First-principles data

| Crystal | Space group | System | Functional | Lattice constant a [Å] | Lattice constant c [Å] | Density [g/cm³] | Mean distance to the nearest neighbour [Å] | Shortest distance from Na to its first shell of neighbours [Å] | Longest distance from Na to its first shell of neighbours [Å] | observed |
|---|---|---|---|---|---|---|---|---|---|---|
| sodium niobium oxide | R3m | -0.8% uniaxial strain parallel to [0001] | GGA-PBEsol | 5.579 | 6.829 | 4.435 | 2.006 | 2.529 | 2.529 | unstrained NaNbO3 (orthorhombic, Pbcm): density 4.55 g/cm³ |